{"compound": "*SiH2Cl → *SiHCl + *H over Ru(0001)", "method": "harmonic transition-state theory on rev-vdW-DF2", "remark": "this method missed its lab check on barriers", "log₁₀ of the forward rate constant kf (s⁻¹) at 200 °C": 10.7, "log₁₀ of the forward rate constant kf (s⁻¹) at 300 °C": 11.1, "log₁₀ of the forward rate constant kf (s⁻¹) at 400 °C": 11.4, "log10 of the reverse rate coefficient in s⁻¹ per surface site at 300 °C, for unit coverages of the reacting species": 9.2}